Computed values

CrWCN (P3m1), (11-20) surface, 4.2 Å film by optB86b-vdW (remark: doubtful: it includes the strain energy of another functional's geometry) → surface energy γ 3.58 J m-2
(010)-oriented ScYO4 surface (Cm), 8.9 Å thick film by DFT-HSE06 → surface energy γ 1.29 J m-2